Task: estimate the r²SCAN molecular dynamics result for one impact of a neutral 25 eV He atom on clean W(100) (perpendicular impact, aimed 0.90 Å laterally from a surface W atom at the very top and 1.31 Å from a deeper W atom 1.5 Å beneath the top, 0 K slab) (remark: one trajectory, not a mean).
Answer: kinetic energy of the remaining atoms at the end of the simulation (325 fs) 7.36 eV, potential energy change at the end of the simulation (325 fs) 13.70 eV and energy dissipated by the damping representing the surrounding solid by the end of the 325 fs run 4.19 eV

Q: What does r²SCAN molecular dynamics give for one impact of a neutral 25 eV Ar atom on F-bearing amorphous SiO₂, rearranged (impinging along the normal, aimed 0.1 Å from the highest Si, with the line 0.89 Å from an F atom 0.8 Å over the top and 0.10 Å from an Si atom 0.4 Å under the top, surface at 0 K) (remark: one trajectory, not a mean; a learned potential made the glass)?
A: The kinetic energy of the remaining atoms at the end of the simulation (208 fs) is 6.98 eV, the potential energy change at the end of the simulation (208 fs) is 11.98 eV and the energy dissipated by the damping representing the surrounding solid by the end of the 208 fs run is 3.53 eV.